Al<sub>2</sub>Cu<sub>2</sub>PdPt<sub>3</sub> (space group Fmm2) by PBEsol → longitudinal wave velocity of the polycrystalline aggregate 4.877 km s⁻¹, isotropic aggregate V<sub>S</sub> 2.458 km s⁻¹, θ<sub>D</sub>^el 344.1 K
Cs2Ti2TeSe3 (space group P1) by PBEsol → longitudinal wave velocity of the polycrystalline aggregate 2.319 km s⁻¹, isotropic aggregate V<sub>S</sub> 1.229 km s⁻¹, θ<sub>D</sub>^el 124.3 K
rock-salt lead monoselenide by HSE06 → longitudinal wave velocity of the polycrystalline aggregate 3.353 km s⁻¹, isotropic aggregate V<sub>S</sub> 1.926 km s⁻¹, θ<sub>D</sub>^el 206.4 K [measured: longitudinal speed of sound = 3200 m/s (300 K, ultrasonic pulse-echo), transverse speed of sound = 1760 m/s, or 1.76 km/s (NaCl type), Debye temperature = 138 K (200 K, calorimetric)]
ordered AuCu<sub>2</sub>Mg<sub>0.5</sub>Zn<sub>0.5</sub> (space group C222) by PBEsol → longitudinal wave velocity of the polycrystalline aggregate 4.126 km s⁻¹, isotropic aggregate V<sub>S</sub> 1.859 km s⁻¹, θ<sub>D</sub>^el 260.7 K
Cu<sub>2</sub>PdPt<sub>3</sub>Rh<sub>3</sub>Ti<sub>3</sub> (space group P-1) by PBEsol → longitudinal wave velocity of the polycrystalline aggregate 5.535 km s⁻¹, isotropic aggregate V<sub>S</sub> 3.001 km s⁻¹, θ<sub>D</sub>^el 415.3 K
InSb (indium monoantimonide) by PBEsol → longitudinal wave velocity of the polycrystalline aggregate 3.491 km s⁻¹, isotropic aggregate V<sub>S</sub> 1.870 km s⁻¹, θ<sub>D</sub>^el 190.7 K [measured: longitudinal speed of sound = 3.4 km/s, transverse speed of sound = 1.91 km/s (293 K), Debye temperature = 202 K]
Be<sub>3</sub>CuS<sub>4</sub> (space group P-43m) by PBEsol → longitudinal wave velocity of the polycrystalline aggregate 6.484 km s⁻¹, isotropic aggregate V<sub>S</sub> 2.858 km s⁻¹, θ<sub>D</sub>^el 390.7 K
Al2In2AsSb3 (space group C2) by r2SCAN → longitudinal wave velocity of the polycrystalline aggregate 4.318 km s⁻¹, isotropic aggregate V<sub>S</sub> 2.430 km s⁻¹, θ<sub>D</sub>^el 258.0 K
MnS<sub>4</sub>Sc<sub>3</sub> (space group Pm-3m) by r2SCAN → longitudinal wave velocity of the polycrystalline aggregate 6.866 km s⁻¹, isotropic aggregate V<sub>S</sub> 3.891 km s⁻¹, θ<sub>D</sub>^el 494.8 K
AsGa<sub>3</sub>In<sub>3</sub>P<sub>2</sub>Sb<sub>3</sub> (space group P1) by MACE-MPA-0+D3(BJ) (machine-learned potential) → longitudinal wave velocity of the polycrystalline aggregate 4.134 km s⁻¹, isotropic aggregate V<sub>S</sub> 2.140 km s⁻¹, θ<sub>D</sub>^el 236.2 K
YBiSb4O8BrCl (space group I4mm) by PBEsol → longitudinal wave velocity of the polycrystalline aggregate 4.549 km s⁻¹, isotropic aggregate V<sub>S</sub> 2.555 km s⁻¹, θ<sub>D</sub>^el 336.6 K
normal spinel magnesium orthostannate by MACE-MPA-0 (machine-learned potential) → longitudinal wave velocity of the polycrystalline aggregate 7.103 km s⁻¹, isotropic aggregate V<sub>S</sub> 3.789 km s⁻¹, θ<sub>D</sub>^el 556.3 K [measured: longitudinal speed of sound = 6.83 km/s (spinel, polycrystal), transverse speed of sound = 3.91 km/s (spinel, polycrystal)]
AlAs<sub>3</sub>In<sub>2</sub> (space group C222<sub>1</sub>) by PBEsol → longitudinal wave velocity of the polycrystalline aggregate 4.469 km s⁻¹, isotropic aggregate V<sub>S</sub> 2.450 km s⁻¹, θ<sub>D</sub>^el 273.8 K
ordered Mo<sub>0.5</sub>W<sub>2.5</sub>Si (space group P-4m2) by HSE06 → longitudinal wave velocity of the polycrystalline aggregate 5.808 km s⁻¹, isotropic aggregate V<sub>S</sub> 3.220 km s⁻¹, θ<sub>D</sub>^el 436.2 K
CoCuInNb (space group F-43m) by MACE-MPA-0 (machine-learned potential) → longitudinal wave velocity of the polycrystalline aggregate 5.182 km s⁻¹, isotropic aggregate V<sub>S</sub> 2.451 km s⁻¹, θ<sub>D</sub>^el 332.6 K
PtIrRu4W2 (space group Amm2, #38) by PBEsol → longitudinal wave velocity of the polycrystalline aggregate 6.054 km s⁻¹, isotropic aggregate V<sub>S</sub> 3.487 km s⁻¹, θ<sub>D</sub>^el 477.6 K